First-principles data

compound	theory	remark	thermochemical threshold at 0 K [eV]
gas-phase DEA reaction WH2Cl4 + e⁻ → WHCl4 + H⁻	PBE0-D3(BJ)//ωB97X-D3(BJ)	not checked against measurements	1.33